Calculated properties

According to PBE0-D3(BJ) on r2SCAN+rVV10 geometries, the reaction Si-F + HBr → Si-Br + HF of one molecule with one Si-F bond in Si36F8O68 model of FSG (SiOF) containing 7 atom % F (for one representative 1.58 Å bond, attacked Si with Si–F 1.58 Å and Si–O 1.60, 1.62 and 1.62 Å, leaving F bonded to 1 Si) (remark: barely checked against measurements; the glass is a bond-switching model; probably about 0.2 eV too low, to judge by coupled cluster on molecules) has a barrier height ΔE‡ relative to the infinitely separated molecule and glass of 1.70 eV and an activation energy relative to the molecule's lowest-energy state next to the bond of 2.11 eV.

At the transition-state theory on r2SCAN on r2SCAN+rVV10 geometries level, one CO2 molecule in borophosphosilicate glass with three B and two P to 14 Si (modelled as Si28B6P4O75) (remark: not checked against measurements; the glass is a bond-switching model; uncertain by an order of magnitude or more; a real film may be far more permeable) shows a log10 permeability in mol/(m s Pa) at 200 °C (dilute-gas limit, median of 5 cells) of -28.5, a log10 permeability in mol/(m s Pa) at 400 °C (dilute-gas limit, median of 5 cells) of -24.7 and a log10 permeability in mol/(m s Pa) at 900 °C (dilute-gas limit, median of 5 cells) of -20.7.

At the DFT (r2SCAN) level, a Cr interstitial in baddeleyite (zirconia) shows a minimum Cr–O interatomic distance in charge state +5 of 1.73 Å, a minimum Cr–O interatomic distance in charge state +4 of 1.80 Å, a minimum Cr–O interatomic distance in charge state +2 of 1.92 Å, a minimum Cr–O interatomic distance in charge state +1 of 1.96 Å and a minimum Cr–O interatomic distance in charge state 0 of 2.00 Å.

At the transition-state theory on r2SCAN+rVV10 level, the reaction BuSH → SBu* + H* (by S-H scission; BuSH = butanethiol) on amorphous Ta2O5 surface bearing 4.7 OH groups per nm² (supercell area 1.27 nm², p_gas = 10 Pa) (remark: this method missed its lab check on sticking probabilities; one patch of a glass that a learned potential made; the slab has a lower form; with estimated vibrations) shows a log10 of the prefactor of the reaction from the adsorbed state in s⁻¹ at 250 °C of 12.3 and a log10 of the rate constant from the adsorbed state in s⁻¹ at 250 °C of 5.5.

According to transition-state theory on rev-vdW-DF2//r2SCAN+rVV10, the reaction OH* + AcOH → OAc* + H2O (AcOH = acetic acid) on amorphous HfO2 surface bearing 6.7 OH groups per nm² (supercell area 1.19 nm², p_gas = 10 Pa) (remark: this method missed its lab check on sticking probabilities; one patch of a glass that a learned potential made; with estimated vibrations) has a log10 of the site-normalised net rate (s⁻¹) at 150 °C, parallel reactions not considered of 4.5, a log10 of the site-normalised net rate (s⁻¹) at 250 °C, parallel reactions not considered of 4.5, a log10 of the site-normalised net rate (s⁻¹) at 350 °C, parallel reactions not considered of 4.4 and a log10 of the site-normalised net rate (s⁻¹) at 450 °C, parallel reactions not considered of 4.4.

According to HSE06 on r2SCAN geometries, a Zn atom (bonded to 4 O at 1.93 to 2.09 Å) in low-density a-InGaZnO4 (ρ = 5.53 g/cm³) (quenched structure 8, no defects) (remark: such values missed their lab check; a learned potential made the glass) has a ⁶⁷Zn quadrupole coupling C_Q (eQV_zz/h) of 28.1 MHz.

According to PBE0-D3(BJ)//ωB97X-D3(BJ), the gas-phase dissociation TeH(OEt) → Te(OEt) + H (remark: not checked against measurements) has an energy required to break the bond at T = 0 K of 2.55 eV.

At the r2SCAN on HSE06 geometries level, Al on Si's site next to C on N's site in β-Si3N4 (space group P63/m) (charge +1, spin 1/2, on the N site with 3 Si at a mean 1.73 Å, about C1 symmetry, nucleus: N with 2 Si at 1.71 Å and 1 Al at 1.79 Å, 3.07 Å from the atom with the most spin) shows a quadrupolar coupling constant C_Q for nitrogen-14 of -1.53 MHz and a ∫(ρ↑ − ρ↓) dV over the atom's Voronoi cell of 0.059 electrons.

At the r2SCAN+rVV10 level, an α-In2Se3 bilayer whose upper layer (4-fold side up) shifts laterally from BaCcB to CbAaC over an AbBcA lower layer (4-fold side down) (P_⊥ = 8 GPa, sites bottom → top, anions uppercase) (remark: not checked against measurements) shows a magnitude of the electrostatic potential step across a lone α-In2Se3 layer on this lattice of 1.364 V.

According to rev-vdW-DF2//r2SCAN+rVV10, the reaction O-H* + B2H6 → O-BH2* + BH3* + H2 (with further changes of bonds) on NH2/OH/NH-terminated amorphous Si2N2O (1.7, 3.4 and 3.4 groups/nm², respectively) (lateral cell area: 1.18 nm²) (remark: not checked against measurements; its edge-sharing tetrahedra may be unusually reactive; one patch of a glass that a learned potential made; other bonds change too; the gaseous product is hardly bound there; the slab has a lower form) has an E(adsorbed products) − E(separated reactants) of -0.20 eV.

At the RPBE-D3(0) on r2SCAN+rVV10 geometries level, one H2 molecule on free-standing pristine graphene (remark: r2SCAN+rVV10 missed its lab check on the few such cases measured) shows an energy of physisorption (negative if energetically favourable) of -0.064 eV.

At the B2GP-PLYP-D3(BJ)//ωB97X-D3(BJ) level, the gas-phase dissociative electron attachment e⁻ + NiCl2(NH3) → NiCl(NH3) + Cl⁻ (remark: not checked against measurements) shows a minimum energy thermochemically required for the reaction at 0 K of -0.74 eV.

At the B3LYP-D4/C-PCM with no outer waters level, [MoO3(C2O4)]²⁻ in aqueous solution (distorted trigonal bipyramidal, singlet, ligand bound by 2 carboxyl O; ligand, in any protonation state: oxalate) shows a zero-point vibrational energy of 92.0 kJ mol⁻¹ and a number of atoms coordinated to Mo of 5.

At the r2SCAN+rVV10 level, one Ne atom in Nb2O5 (amorphous) (TS geometry at one supercell's bottleneck, ringed by 7 Nb and 7 O atoms and centred 1.89 Å from the nearest atom of the empty host, with a closest Ne–O contact of 2.26 Å) (remark: a learned potential made the glass) shows a Bader charge on Ne of -0.04 e, a Δr_max of the host atoms of 0.46 Å and a glass deformation energy E_def of 0.50 eV.

According to dielectric-dependent range-separated hybrid r2SCAN, Ti adatom, Se side, on free-standing monolayer Janus 2H-MoSSe has a lowest-energy charge state for a mid-gap Fermi level of 1 e, a q_max (stable charge states) of 2 e and a lower end of the range of stable charges of -1 e.

At the r2SCAN+rVV10 level, CF2 adsorbed on amorphous SiO2 with 2.1 OSiMe3 and 2.1 OH per nm² (molecular adsorption, coverage 0.69 nm⁻²) (remark: one small patch, and a learned potential made the glass; the surface is metastable, as it has a lower form; at best metastable, as a reacted form is lower in r2SCAN+rVV10) shows a Bader net charge on the adsorbed molecule or its fragments of 0.01 e and a shift in the local vacuum level above the surface upon adsorption of -0.06 eV.

According to rev-vdW-DF2//r2SCAN+rVV10, the reaction AlCl3 → AlCl2* + Cl* (dissociative adsorption) on adsorbate-free Mo(110) (1.12 nm² slab cell) (remark: not checked against measurements; other bonds change too) has a product energy referenced to the separated reactants of -3.55 eV.

According to HSE06 on r2SCAN geometries, the (0001) I2 intrinsic stacking fault in gallium nitride (space group P6_3mc) (periodic images 52 Å apart) has a calculated band gap of the unfaulted crystal of 3.214 eV.

According to DFT (r2SCAN), wurtzite ZnO with 8.33% Cd on the cation sublattice (zero pressure, one Zn44Cd4O48 SQS) (remark: not checked against measurements) has a thickness coupling coefficient kt² of 8.5 %.

According to r2SCAN+rVV10, tetragonal (P42/nmc) ZrO2 with Ta on 6.25% of the cation sites and N on 3.12% of the anion sites (stress-free, one quasi-random Zr30Ta2O62N2 cell) (remark: not checked against measurements) has an ε_∞ (mean) of 5.22.

At the DFT (r2SCAN) level, interstitial O in amorphous In-Ga-Zn oxide (In:Ga:Zn = 10:1:1) (charge -2, as an oxide ion, with O bonded to Ga at 1.98 Å, In at 2.09 Å, In at 2.19 Å, In at 2.54 Å) (remark: a learned potential made the glass) shows a maximum harmonic wavenumber ν̃_max of the defect atoms, host held fixed of 564 cm^-1 and a Bader charge q_Bader of that O of -1.31 e.

At the rev-vdW-DF2 level, the reaction Ru(PhEt)(chd)* → Ru(cyclo[CH2CHCHCHCHCH])(PhEt)* + H* on Ru(0001) (PhEt: ethylbenzene, chd: 1,3-cyclohexadiene) (remark: this method missed its lab check) shows an activation energy (E_a) relative to the adsorbed reactant state of 1.18 eV and an E_TS relative to the gas-phase reactant of -0.76 eV.

According to ωB97M-V/SMD//B3LYP-D4 with 12 explicit outer waters, [TiO(OH)4]²⁻ + C4H6O6 ⇌ [Ti(C4H3O6)(OH)3(H2O)]²⁻ + H2O in water (ligand, in any protonation state: L-tartrate) (remark: not checked against measurements, and ωB97M-V/SMD's mean absolute error on binding constants is 1.8 log units) has a log_10 K (25 °C) of 19.2 and a Δ_rG⦵(25 °C) of -109.4 kJ mol⁻¹.

At the hybrid DFT (HSE06) level, a pair made of F on the O site and an In monovacancy in bixbyite indium oxide (space group Ia-3) (charge -1, spin 1/2, on the In site with 6 O at a mean 2.19 Å, about C1 symmetry, nucleus: O with 3 In at 2.10 to 2.11 Å, 2.99 Å from the atom with the most spin) (remark: this charge is never the stable one) shows a smallest-magnitude principal value of the ¹⁷O hyperfine tensor of -0.29 MHz, a ¹⁷O A-tensor eigenvalue of intermediate magnitude of -0.76 MHz, a ¹⁷O HFC principal value A_ii (greatest in magnitude) of -14.9 MHz and a core-polarization contribution to the ¹⁷O isotropic hyperfine coupling constant of 3.74 MHz.

According to ωB97M-V//ωB97X-D3(BJ), the gas-phase ion-pair formation e⁻ + SiMe2 → SiMe⁺ + CH3⁻ + e⁻ (remark: not checked against measurements) has a minimum energy thermochemically required for the reaction at 0 K of 9.96 eV.

At the r2SCAN+rVV10 level, one K atom on free-standing monolayer 1T-HfS2 with one S vacancy in the upper face (remark: this method missed its lab check) shows a saddle-point energy for permeation relative to the free atom of 2.07 eV, a transition-state energy for passing through the sheet, relative to bulk K of 2.99 eV and an energy of the penetration transition state referenced to the adatom on the pristine sheet of 4.87 eV.

At the ωB97M-V//ωB97X-D3(BJ) level, the gas-phase ion-pair dissociation e⁻ + HN3 → NNN⁺ + H⁻ + e⁻ (parent molecule: hydrazoic acid) (remark: not checked against measurements) shows a minimum energy thermochemically required for the reaction at 0 K of 13.92 eV.

At the r2SCAN + spin-orbit coupling + Boltzmann transport with a constant mean free path level, Sn3GaZr5 (space group P6_3/mcm) (DFT-r2SCAN optimised crystal structure) (remark: not checked against measurements) shows an orbital magnetoresistance with the field perpendicular to the current (three-axis average, field × mean free path = 100 T nm) of 4.7 %, an orbital magnetoresistance with the field perpendicular to the current (three-axis average, field × mean free path = 1000 T nm) of 87 %, a three-axis-averaged longitudinal orbital magnetoresistance at Bλ = 100 T·nm of 1.7 % and a three-axis-averaged longitudinal orbital magnetoresistance at Bλ = 1000 T·nm of 24 %.

At the ωB97M(2)//PBE0-D3(BJ) level, the gas-phase reaction InCl2(StBu) → InCl2(SH) + Me2C=CH2 (remark: not checked against measurements) shows a single-step enthalpy barrier at 298 K of 209.0 kJ mol⁻¹.

According to PBE0-D3(BJ)//ωB97X-D3(BJ), gaseous GeHMe2Cl (name: chlorodimethylgermane) (remark: not checked against measurements) has an ionization energy without geometry relaxation of 10.24 eV and an adiabatic ionization potential of 9.70 eV.

According to r2SCAN+rVV10, single Sn adatom on a defect-free, free-standing h-BN monolayer (adatom binding site, substrate supercell of 72 atoms) has an ε_HOMO relative to E_vac on the atom's side of -4.07 eV and a LUMO energy relative to the vacuum level on the atom's side of -2.42 eV.

According to transition-state theory on optB88-vdW//r2SCAN+rVV10, the reaction [C2H3O2]* + Hf(NO3)4 → NO3* + [C2H3O2]Hf(NO3)3* at a full inhibitor layer of acetic acid (bound by AcOH → C2H3O2* + ½ H2; 6.7 per nm²), less one molecule per cell, on clean copper (111) surface (supercell area 1.48 nm², p_gas = 10 Pa) (remark: not checked against measurements; from a constrained structure, not a true saddle; the top may be a constrained point on the way into the layer; with estimated vibrations) has a log10 of the rate constant from the adsorbed state in s⁻¹ at 250 °C of 9.9.